{"formula": "Sc6As5S", "sg": "C2/m", "xc": "DFT-r2SCAN", "λ⟨ω²⟩ (r2SCAN) [meV²]": 105, "r2SCAN logarithmically averaged phonon energy ħω_log [meV]": 25.4}
{"formula": "rock-salt zirconium carbide", "xc": "DFT-r2SCAN", "λ⟨ω²⟩ (r2SCAN) [meV²]": 474, "r2SCAN logarithmically averaged phonon energy ħω_log [meV]": 40.9}
{"formula": "HoPt3", "sg": "Pm-3m", "xc": "DFT-r2SCAN", "λ⟨ω²⟩ (r2SCAN) [meV²]": 45, "r2SCAN logarithmically averaged phonon energy ħω_log [meV]": 11.3, "clean-limit depairing current density [MA/cm²]": 0.00}
{"formula": "Y3As2Se", "sg": "Immm", "xc": "DFT-r2SCAN", "λ⟨ω²⟩ (r2SCAN) [meV²]": 86, "logarithmic average phonon frequency ω_log [meV]": 18.6}
{"formula": "La2PtGe", "sg": "P2_1/m", "xc": "DFT-r2SCAN", "λ⟨ω²⟩ (r2SCAN) [meV²]": 39, "r2SCAN logarithmically averaged phonon energy ħω_log [meV]": 10.1}
{"formula": "Pt2NiGe", "sg": "Fmmm", "xc": "DFT-r2SCAN", "λ⟨ω²⟩ (r2SCAN) [meV²]": 24, "r2SCAN logarithmically averaged phonon energy ħω_log [meV]": 10.9}
{"formula": "ZrW7", "sg": "P4/mmm", "xc": "DFT-r2SCAN", "λ⟨ω²⟩ (r2SCAN) [meV²]": 93, "r2SCAN logarithmically averaged phonon energy ħω_log [meV]": 18.5}
{"formula": "Ti4BN2", "sg": "Cmcm", "xc": "DFT-r2SCAN", "λ⟨ω²⟩ (r2SCAN) [meV²]": 605, "r2SCAN logarithmically averaged phonon energy ħω_log [meV]": 35.3}
{"formula": "Ag3Ga", "sg": "P-6m2", "xc": "DFT-r2SCAN", "λ⟨ω²⟩ (r2SCAN) [meV²]": 54, "r2SCAN logarithmically averaged phonon energy ħω_log [meV]": 10.5}
{"formula": "Ti4SiC2", "sg": "Cmcm", "xc": "DFT-r2SCAN", "λ⟨ω²⟩ (r2SCAN) [meV²]": 584, "logarithmic average phonon frequency ω_log [meV]": 34.4}
{"formula": "Ca3Al4Si6", "sg": "P-3m1", "xc": "DFT-r2SCAN", "λ⟨ω²⟩ (r2SCAN) [meV²]": 262, "logarithmic average phonon frequency ω_log [meV]": 23.8}
{"formula": "Pt2CuAl", "sg": "P4/mmm", "xc": "DFT-r2SCAN", "λ⟨ω²⟩ (r2SCAN) [meV²]": 47, "r2SCAN logarithmically averaged phonon energy ħω_log [meV]": 11.5}
{"formula": "Tb5SbTe5", "sg": "C2/m", "xc": "DFT-r2SCAN", "λ⟨ω²⟩ (r2SCAN) [meV²]": 40, "r2SCAN logarithmically averaged phonon energy ħω_log [meV]": 10.7, "thermodynamic critical field μ₀H_c(T = 0 K) [mT]": 0}
{"formula": "Sc2SbTe", "sg": "P6_3/mmc", "xc": "DFT-r2SCAN", "λ⟨ω²⟩ (r2SCAN) [meV²]": 114, "r2SCAN logarithmically averaged phonon energy ħω_log [meV]": 17.6, "thermodynamic critical field μ₀H_c(T = 0 K) [mT]": 0}
{"formula": "CaGaN", "sg": "P4/nmm", "xc": "DFT-r2SCAN", "λ⟨ω²⟩ (r2SCAN) [meV²]": 208, "r2SCAN logarithmically averaged phonon energy ħω_log [meV]": 16.4}
{"formula": "Ho5BeS4", "sg": "I4/m", "xc": "DFT-r2SCAN", "λ⟨ω²⟩ (r2SCAN) [meV²]": 175, "logarithmic average phonon frequency ω_log [meV]": 18.5}